## polycrystalline hcp Ru interconnect line with a 2 nm nonconducting liner, trench twice as deep as wide, 295 K, diffuse (p = 0) walls, grain length equal to conductor width
PBEsol + a Boltzmann-Landauer line model results
remark: not checked against measurements; some of the line model's inputs missed their lab checks; the grain boundaries' resistance may not be converged
linear resistance (R per unit length) of the line in a 10 nm wide trench: 2160 Ω/μm
linear resistance (R per unit length) of the line in a 15 nm wide trench: 505 Ω/μm
linear resistance (R per unit length) of the line in a 20 nm wide trench: 207 Ω/μm
linear resistance (R per unit length) of the line in a 50 nm wide trench: 18.3 Ω/μm

## polycrystalline fcc silver wire with 0.5 nm of insulating liner, trench twice as deep as wide, 295 K, diffuse (p = 0) walls, grain length equal to conductor width
LAK + a Boltzmann-Landauer line model results
remark: not checked against measurements; some of the line model's inputs missed their lab checks; the grain boundaries' resistance may not be converged; the grain boundaries' resistance may depend on the cell
linear resistance (R per unit length) of the line in a 8 nm wide trench: 1240 Ω/μm
linear resistance (R per unit length) of the line in a 10 nm wide trench: 625 Ω/μm
linear resistance (R per unit length) of the line in a 15 nm wide trench: 190 Ω/μm
linear resistance (R per unit length) of the line in a 20 nm wide trench: 84.4 Ω/μm
linear resistance (R per unit length) of the line in a 50 nm wide trench: 7.54 Ω/μm

## a polycrystalline fcc Ir interconnect line with a 1 nm nonconducting liner, trench twice as deep as wide, 295 K, diffuse walls, no grain boundaries
r2SCAN + a Boltzmann-Landauer line model results
remark: not checked against measurements; some of the line model's inputs missed their lab checks; the functionals differ widely on the bulk resistivity
linear resistance (R per unit length) of the line in a 12 nm wide trench: 312 Ω/μm

## a polycrystalline MnP-type NiSi interconnect line with a 1 nm nonconducting liner, trench twice as deep as wide, 295 K, diffuse walls, grains as long as the conductor is wide
LAK + a Boltzmann-Landauer line model results
remark: not checked against measurements; some of the line model's inputs missed their lab checks; the grain boundaries' resistance may not be converged; the grain boundaries' resistance may depend on the cell
linear resistance (R per unit length) of the line in a 8 nm wide trench: 6860 Ω/μm
linear resistance (R per unit length) of the line in a 10 nm wide trench: 3220 Ω/μm
linear resistance (R per unit length) of the line in a 15 nm wide trench: 905 Ω/μm
linear resistance (R per unit length) of the line in a 20 nm wide trench: 391 Ω/μm
linear resistance (R per unit length) of the line in a 50 nm wide trench: 35.0 Ω/μm
linear resistance (R per unit length) of the line in a 12 nm wide trench: 1800 Ω/μm

## polycrystalline bcc W interconnect line with a 2 nm nonconducting liner, trench twice as deep as wide, 295 K, diffuse (p = 0) walls, grain length equal to conductor width
LAK + a Boltzmann-Landauer line model results
remark: not checked against measurements; some of the line model's inputs missed their lab checks
linear resistance (R per unit length) of the line in a 10 nm wide trench: 4440 Ω/μm
linear resistance (R per unit length) of the line in a 15 nm wide trench: 948 Ω/μm
linear resistance (R per unit length) of the line in a 20 nm wide trench: 362 Ω/μm
linear resistance (R per unit length) of the line in a 50 nm wide trench: 25.5 Ω/μm

## a polycrystalline CsCl-type RuAl interconnect line with a 2 nm nonconducting liner, trench twice as deep as wide, 295 K, diffuse walls, grains as long as the conductor is wide
r2SCAN + a Boltzmann-Landauer line model results
remark: not checked against measurements; some of the line model's inputs missed their lab checks; the grain boundaries' resistance may not be converged; a grain boundary is taken without spin, though a magnetic state lies lower; another form of a grain boundary would change it
linear resistance (R per unit length) of the line in a 10 nm wide trench: 3500 Ω/μm
linear resistance (R per unit length) of the line in a 15 nm wide trench: 770 Ω/μm
linear resistance (R per unit length) of the line in a 20 nm wide trench: 302 Ω/μm
linear resistance (R per unit length) of the line in a 50 nm wide trench: 23.8 Ω/μm

## polycrystalline fcc copper wire with 1 nm of insulating liner, trench twice as deep as wide, 295 K, diffuse (p = 0) walls, grain length equal to conductor width
r2SCAN + a Boltzmann-Landauer line model results
remark: not checked against measurements; some of the line model's inputs missed their lab checks; the grain boundaries' resistance may not be converged; the grain boundaries' resistance may depend on the cell
linear resistance (R per unit length) of the line in a 8 nm wide trench: 1340 Ω/μm
linear resistance (R per unit length) of the line in a 10 nm wide trench: 632 Ω/μm
linear resistance (R per unit length) of the line in a 15 nm wide trench: 176 Ω/μm
linear resistance (R per unit length) of the line in a 20 nm wide trench: 75.1 Ω/μm
linear resistance (R per unit length) of the line in a 50 nm wide trench: 6.29 Ω/μm
linear resistance (R per unit length) of the line in a 12 nm wide trench: 351 Ω/μm

## a polycrystalline fcc Rh interconnect line with a 1 nm nonconducting liner, trench twice as deep as wide, 295 K, diffuse walls, grains as long as the conductor is wide
LAK + a Boltzmann-Landauer line model results
remark: not checked against measurements; some of the line model's inputs missed their lab checks; the functionals differ widely on the bulk resistivity
linear resistance (R per unit length) of the line in a 8 nm wide trench: 1820 Ω/μm
linear resistance (R per unit length) of the line in a 10 nm wide trench: 905 Ω/μm
linear resistance (R per unit length) of the line in a 15 nm wide trench: 284 Ω/μm
linear resistance (R per unit length) of the line in a 20 nm wide trench: 133 Ω/μm
linear resistance (R per unit length) of the line in a 50 nm wide trench: 15.1 Ω/μm
linear resistance (R per unit length) of the line in a 12 nm wide trench: 529 Ω/μm

## a polycrystalline fcc Au interconnect line with no liner, trench twice as deep as wide, 295 K, diffuse walls, grains as long as the conductor is wide
PBEsol+SOC + a Boltzmann-Landauer line model results
remark: not checked against measurements; some of the line model's inputs missed their lab checks; the grain boundaries' resistance may not be converged; the grain boundaries' resistance may depend on the cell
linear resistance (R per unit length) of the line in a 8 nm wide trench: 1090 Ω/μm
linear resistance (R per unit length) of the line in a 10 nm wide trench: 585 Ω/μm
linear resistance (R per unit length) of the line in a 15 nm wide trench: 194 Ω/μm
linear resistance (R per unit length) of the line in a 20 nm wide trench: 90.1 Ω/μm
linear resistance (R per unit length) of the line in a 50 nm wide trench: 9.00 Ω/μm

## polycrystalline C54 TiSi2 interconnect line with a 1 nm nonconducting liner, trench twice as deep as wide, 295 K, diffuse walls, grain length three times the conductor's width
r2SCAN + a Boltzmann-Landauer line model results
remark: not checked against measurements; some of the line model's inputs missed their lab checks
linear resistance (R per unit length) of the line in a 12 nm wide trench: 1160 Ω/μm

## polycrystalline CsCl-type IrAl interconnect line with no liner, trench twice as deep as wide, 295 K, diffuse (p = 0) walls, grain length equal to conductor width
LAK + a Boltzmann-Landauer line model results
remark: not checked against measurements; some of the line model's inputs missed their lab checks; the grain boundaries' resistance may not be converged
linear resistance (R per unit length) of the line in a 8 nm wide trench: 12400 Ω/μm
linear resistance (R per unit length) of the line in a 10 nm wide trench: 6410 Ω/μm
linear resistance (R per unit length) of the line in a 15 nm wide trench: 1940 Ω/μm
linear resistance (R per unit length) of the line in a 20 nm wide trench: 835 Ω/μm
linear resistance (R per unit length) of the line in a 50 nm wide trench: 58.4 Ω/μm

## a polycrystalline CsCl-type NiAl interconnect line with a 1 nm nonconducting liner, trench twice as deep as wide, 295 K, diffuse walls, no grain boundaries
r2SCAN + a Boltzmann-Landauer line model results
remark: not checked against measurements; some of the line model's inputs missed their lab checks
linear resistance (R per unit length) of the line in a 12 nm wide trench: 486 Ω/μm

## polycrystalline fcc aluminum wire with 2 nm of insulating liner, trench twice as deep as wide, 295 K, diffuse (p = 0) walls, grain length equal to conductor width
PBEsol + a Boltzmann-Landauer line model results
remark: not checked against measurements; some of the line model's inputs missed their lab checks
linear resistance (R per unit length) of the line in a 10 nm wide trench: 1230 Ω/μm
linear resistance (R per unit length) of the line in a 15 nm wide trench: 276 Ω/μm
linear resistance (R per unit length) of the line in a 20 nm wide trench: 109 Ω/μm
linear resistance (R per unit length) of the line in a 50 nm wide trench: 8.44 Ω/μm

## a polycrystalline fluorite NiSi2 interconnect line with a 1 nm nonconducting liner, trench twice as deep as wide, 295 K, diffuse walls, no grain boundaries
PBEsol + a Boltzmann-Landauer line model results
remark: not checked against measurements; some of the line model's inputs missed their lab checks
linear resistance (R per unit length) of the line in a 12 nm wide trench: 883 Ω/μm

## polycrystalline L12 Al3Sc interconnect line with a 1 nm nonconducting liner, trench twice as deep as wide, 295 K, diffuse walls, no grain boundaries
LAK + a Boltzmann-Landauer line model results
remark: not checked against measurements; some of the line model's inputs missed their lab checks
linear resistance (R per unit length) of the line in a 12 nm wide trench: 670 Ω/μm

## polycrystalline RhAl (CsCl structure) interconnect line with a 0.5 nm insulating liner, trench twice as deep as wide, 295 K, diffuse (p = 0) walls, grain length equal to conductor width
LAK + a Boltzmann-Landauer line model results
remark: not checked against measurements; some of the line model's inputs missed their lab checks; the grain boundaries' resistance may not be converged
linear resistance (R per unit length) of the line in a 8 nm wide trench: 8150 Ω/μm
linear resistance (R per unit length) of the line in a 10 nm wide trench: 4000 Ω/μm
linear resistance (R per unit length) of the line in a 15 nm wide trench: 1140 Ω/μm
linear resistance (R per unit length) of the line in a 20 nm wide trench: 483 Ω/μm
linear resistance (R per unit length) of the line in a 50 nm wide trench: 34.9 Ω/μm